Simulation summary

An O atom (bonded to 1 In, 1 Ga and 1 Zn; 2.14 Å from the defect) at interstitial H (charge +1; as a hydroxyl; nearest metals Ga at 2.4 Å, Zn at 2.5 Å, Ga at 2.7 Å, Ga at 3.4 Å and Zn at 3.5 Å) in low-density non-crystalline InGaZnO4 (mass density 5.24 g/cm³) was studied in HSE06 on r2SCAN geometries (remark: such values missed their lab check; a learned potential made the glass), where its quadrupole coupling C_Q of ¹⁷O equals 4.47 MHz.